Crystal & System & Method & Remark & Calculated doped-supercell band gap (filled to empty bands, sampled k-points) [eV] \\
\hline
4H-SiC (P63mc) with Te on 6.25% of the C sites (3.0×10²¹ cm⁻³) & periodic array of neutral dopants, site beside 4 Si (hexagonal), at the undoped r2SCAN lattice, site symmetry 3m, no spin-orbit coupling & HSE06 on r2SCAN geometries & not checked against measurements; another form is close in energy, and other methods may prefer it & 0.894 \\